DFT results

ZrTi₇Au₂Ag₂ (I4mm), +2.25% biaxial strain in the (001) plane by WC -> density of states within about 0.4 eV of the Fermi level 0.792 states/eV per atom
Hf3Zr2VN6 (P3m1), +2% biaxial strain in the (0001) plane, other dimensions held by hybrid DFT (HSE06) -> density of states within about 0.4 eV of the Fermi level 0.295 states/eV per atom, energy relative to the unstrained cell 18.10 meV/atom, mean in-plane stress, positive in tension 12.37 GPa
Au₆Sn₂Bi₃Sb (Amm2) by DFT (r2SCAN) -> density of states within about 0.4 eV of the Fermi level 0.416 states/eV per atom
CaBiF6 (P-3) by optPBE-vdW -> density of states within about 0.4 eV of the Fermi level 0.857 states/eV per atom
CrRh₁₂Zn₃ (P4/mmm), on the lattice of CrPt12Zn3 by DFT (r2SCAN) -> density of states within about 0.4 eV of the Fermi level 1.114 states/eV per atom, spin polarisation near the Fermi level 10.16 %, largest spin moment on one atom 2.781 μB
CrMo₂O₈ (P-3m1), on the lattice of WMo2O8 by rev-vdW-DF2 -> density of states within about 0.4 eV of the Fermi level 0.301 states/eV per atom, spin polarisation near the Fermi level 99.82 %, largest spin moment on one atom 1.833 μB
MnFeCo₆ (Pmmm) by DFT (r2SCAN) -> density of states within about 0.4 eV of the Fermi level 0.779 states/eV per atom, spin polarisation near the Fermi level -65.28 %, largest spin moment on one atom 3.552 μB
W₂MoSiC₄ (P3m1), P3m1 order with 30% unlike pairs by LAK -> density of states within about 0.4 eV of the Fermi level 0.478 states/eV per atom
NbMoCo (Cm), at 7.5 GPa by MS1 -> density of states within about 0.4 eV of the Fermi level 0.932 states/eV per atom
MnGaGe (P4/nmm), spins alternating (001) planes by DFT (PBEsol) -> density of states within about 0.4 eV of the Fermi level 0.605 states/eV per atom, largest spin moment on one atom 1.701 μB, energy relative to the ferromagnetic start 7.49 meV per Mn atom [observed: MnGaGe (Cu2Sb type, P4/nmm): ordered moment = 1.66 μB (for Mn, M(I) site)]
Pt2CoPdNi4Si4 (Pmm2) by hybrid DFT (HSE06) -> density of states within about 0.4 eV of the Fermi level 0.211 states/eV per atom
Y₄GeBiSe₂ (Imma), at 0.5 GPa by r²SCAN-L -> density of states within about 0.4 eV of the Fermi level 0.285 states/eV per atom
MoRu₁₂ (Im-3) by DFT (r2SCAN) -> density of states within about 0.4 eV of the Fermi level 1.077 states/eV per atom
Nb₂Co₈NiTi (P3m1) by DFT (r2SCAN) (remark: doubtful) -> density of states within about 0.4 eV of the Fermi level 1.105 states/eV per atom, spin polarisation near the Fermi level -33.99 %, largest spin moment on one atom 1.699 μB
Mg₂Ge₃ZnS₆ (P2/m), at 6 GPa by DFT (r2SCAN) -> density of states within about 0.4 eV of the Fermi level 0.046 states/eV per atom
Sn5S7 (P-3m1) by DFT (r2SCAN) -> density of states within about 0.4 eV of the Fermi level 0.353 states/eV per atom
Sc3Sb2Te (P63/mmc), +1% uniaxial strain along [1-100] by DFT (PBEsol) -> density of states within about 0.4 eV of the Fermi level 0.405 states/eV per atom, energy relative to the unstrained cell 0.556 meV/atom, uniaxial stress, positive in tension 0.780 GPa
InAl₃As₄ (Cmmm) by TASK -> density of states within about 0.4 eV of the Fermi level 0.321 states/eV per atom
Pb₃TaSn₂O₉ (P-3m1) by MVS -> density of states within about 0.4 eV of the Fermi level 0.274 states/eV per atom
W4AgRhAl6 (P-3m1) by DFT (PBEsol) -> density of states within about 0.4 eV of the Fermi level 0.368 states/eV per atom
Sn₃Pb₂Si (P3m1), on the lattice of Sn3Ge2Si by MS-PBEl -> density of states within about 0.4 eV of the Fermi level 0.160 states/eV per atom
CaTi₂O₄ (Cmcm), +1.5% shear strain between [100] and [001] by DFT (PBEsol) -> density of states within about 0.4 eV of the Fermi level 0.419 states/eV per atom, energy relative to the unstrained cell 0.723 meV/atom, shear stress 1.463 GPa
V₆Cr₅Tl (Immm) by hybrid DFT (HSE06) (remark: doubtful: the average over energy may be far from the value at the Fermi level itself, and can even change the other way) -> density of states within about 0.4 eV of the Fermi level 0.549 states/eV per atom
NbCrW (P-4m2) by DFT (r2SCAN) -> density of states within about 0.4 eV of the Fermi level 0.925 states/eV per atom